{"compound": "rhombohedral In2Al3N3P2", "space_group": "R3m", "system": "+3% uniaxial strain along [0001]", "method": "DFT-PBEsol", "V/N [Å³ per atom]": 16.0}